1. gallium mononitride, Mn–Be defect pair ($\mathrm{Mn_{Ga}}$–$\mathrm{Be_{i}}$), charge +1, spin 5/2, about Cs symmetry, nucleus: Ga with 4 N at 1.91 to 1.97 Å, 3.21 Å from the atom with the most spin: r²SCAN on HSE06 geometries (remark: the isotropic part lacks core polarization; in a test radical the isotropic part was over 25% off the all-electron value) gallium-69 contact hyperfine constant 15.8 MHz, ⁶⁹Ga anisotropic hyperfine parameter b (A∥ = a + 2b) 0.96 MHz